Simulation summary

amorphous Si3N4 with 4.3 NH2 and 4.3 NH per nm², reaction N-H* + Ru(tmm)(CO)3 → N-Ru(CO)3(tmm·H)* (Ru(tmm)(CO)3 = tricarbonyl(trimethylenemethane)ruthenium) at a full inhibitor layer of pinacolborane (bound by HBpin + H* → BC6H12O2* + H2; 1.7 per nm²), 1.16 nm² cell
functional: HSE06-D3(BJ)//r²SCAN+rVV10
remark: not checked against measurements; its edge-sharing tetrahedra may be unusually reactive; one patch of a glass that a learned potential made; the slab has a lower form
energy of the transition state with respect to the separated reactants: 0.86 eV
activation energy Ea referenced to the adsorbed state: 1.43 eV
change in transition-state energy due to the inhibitor (inhibited − uninhibited, most favorable site on each): 0.51 eV
energy change of reaction from isolated reactants to adsorbed products: 0.32 eV

amorphous Al2O3 film surface with an areal OH density of 7.2/nm², reaction O-H* + MoCl5 → O-MoCl4* + HCl at a full inhibitor layer of (dimethylamino)dimethyl(3,3,3-trifluoropropyl)silane (bound by SiMe2(C2H4CF3)(NMe2) + H* → SiC5H10F3* + C2H7N; 1.8 per nm²), in-plane cell area 1.11 nm², pressure of the gas 10 Pa
functional: transition-state theory on optB88-vdW//r²SCAN+rVV10
remark: not checked against measurements; an unconfirmed saddle; one patch of a glass that a learned potential made; the slab has a lower form; with estimated vibrations
activation energy for reaction out of the adsorbed state from the Arrhenius equation at 400 °C: 1.19 eV
decadic logarithm of the rate coefficient in s⁻¹ for reaction out of the adsorbed state at 400 °C: 4.9
decadic logarithm of the reverse reaction rate constant, k in s⁻¹, at 400 °C: 5.9
log10 γ (γ = reaction probability per collision) at 400 °C: -8.3

clean Ru(0001) surface, reaction [C3H5O]* + Ru(tmm)(CO)3 → [C3H5O]Ru(tmm)(CO)2* + CO (Ru(tmm)(CO)3 = tricarbonyl(trimethylenemethane)ruthenium) at a full inhibitor layer of acetone (bound by acetone → C3H5O* + ½ H2; 4.4 per nm²), less one molecule per cell,, in-plane cell area 1.57 nm², pressure of the gas 10 Pa
functional: transition-state theory on optB88-vdW//r²SCAN+rVV10
remark: not checked against measurements; a lower path may exist; a product has no bond to the surface, and might desorb; from a constrained structure, not a true saddle; the product can fall back, so it assumes a further step that takes 1 s; the top may be a constrained point on the way into the layer; with estimated vibrations
base-10 logarithm of the per-site net rate in s⁻¹ at 150 °C, assuming no competing reactions: -7.9
base-10 logarithm of the per-site net rate in s⁻¹ at 250 °C, assuming no competing reactions: -9.1
base-10 logarithm of the per-site net rate in s⁻¹ at 350 °C, assuming no competing reactions: -8.3

clean Cu(111) surface, reaction C3H7O* + H2O → iPrOH + OH* at a full inhibitor layer of isopropanol (bound by iPrOH → C3H7O* + ½ H2; 3.4 per nm²), in-plane cell area 1.48 nm², pressure of the gas 10 Pa
functional: transition-state theory on r²SCAN+rVV10
remark: this method missed its lab check on layers' densities and losses
base-10 logarithm of the per-site net rate in s⁻¹ at 150 °C, assuming no competing reactions: 0.1
base-10 logarithm of the per-site net rate in s⁻¹ at 250 °C, assuming no competing reactions: 1.3
base-10 logarithm of the per-site net rate in s⁻¹ at 350 °C, assuming no competing reactions: 2.0
base-10 logarithm of the per-site net rate in s⁻¹ at 450 °C, assuming no competing reactions: 2.5

clean TiN(100), tricarbonyl(cycloheptatriene)molybdenum adsorbed on a full inhibitor layer of 3-hexyne (bound by hexyne → C6H9* + ½ H2; 2.8 per nm²), less one molecule per cell,, in-plane cell area 1.78 nm², pressure of the gas 10 Pa
functional: transition-state theory on r²SCAN+rVV10
remark: not checked against measurements; its electronic state is in doubt; with estimated vibrations
common logarithm of the fraction of sites occupied by the intact molecule at equilibrium at 250 °C, disregarding reactions: -3.2

clean W(110) surface, inhibitor layer of 1,2-ethanedithiol (bound by ethanedithiol → C2H5S2* + ½ H2), A = 1.48 nm² per cell
functional: r²SCAN+rVV10
remark: this method missed its lab check on layers' densities and losses
reaction energy per additional molecule on increasing the coverage from 0 to 0.7 nm⁻²: -3.91 eV

amorphous HfO2 film surface with an areal OH density of 6.7/nm², reaction O-H* + Hf(NMe2)4 → O-Hf(NMe2)3* + HNMe2 (Hf(NMe2)4 = tetrakis(dimethylamido)hafnium) at a full inhibitor layer of 1-hexyne (bound by BuCCH + OH* → C6H9* + H2O; 5.0 per nm²), less one molecule per cell,, in-plane cell area 1.19 nm², pressure of the gas 10 Pa
functional: transition-state theory on HSE06-D3(BJ)//r²SCAN+rVV10
remark: not checked against measurements; a surface atom is drawn up, over an unknown barrier; an unconfirmed saddle; one patch of a glass that a learned potential made; the separated products may be too high; with estimated vibrations
base-10 logarithm of the per-site net rate in s⁻¹ at 150 °C, assuming no competing reactions: -17.3
base-10 logarithm of the per-site net rate in s⁻¹ at 250 °C, assuming no competing reactions: -15.0
base-10 logarithm of the per-site net rate in s⁻¹ at 350 °C, assuming no competing reactions: -13.5

methylated amorphous SiO2 (a model of SiOCH), with 2.8 Si-CH3 and 1.4 OH per nm², bis(N,N'-diisopropylacetamidinato)cobalt adsorbed on a full inhibitor layer of (dimethylamino)trimethylsilane (bound by SiMe3(NMe2) + H* → SiC3H9* + C2H7N; 0.7 per nm²), 1.45 nm² cell
functional: transition-state theory on ωB97M-V//r²SCAN+rVV10
remark: not checked against measurements; one patch of a glass that a learned potential made; the slab may have a lower form; with estimated vibrations
150 °C rate constant for desorption as the intact molecule, as log10(k/s⁻¹): 9.5
250 °C rate constant for desorption as the intact molecule, as log10(k/s⁻¹): 11.5
350 °C rate constant for desorption as the intact molecule, as log10(k/s⁻¹): 12.9